We ran DFT-PBE on HfMoN2 (space group P-3m1) and found that its formation energy from the elements is -0.84 eV atom⁻¹. When ordered In0.6Ga0.4As0.4Sb0.6 (space group Cm) is calculated with DFT-PBE (remark: doubtful: it includes the strain energy of another functional's geometry), the formation energy from the elements is -0.15 eV atom⁻¹. When Co2AgCu (space group P-6m2) is calculated with optB88-vdW (remark: doubtful: it includes the strain energy of another functional's geometry), the formation energy from the elements is 0.36 eV atom⁻¹. When InZrCN (space group P4/mmm) is calculated with rSCAN (remark: doubtful: it includes the strain energy of another functional's geometry), the formation energy from the elements is -0.32 eV atom⁻¹.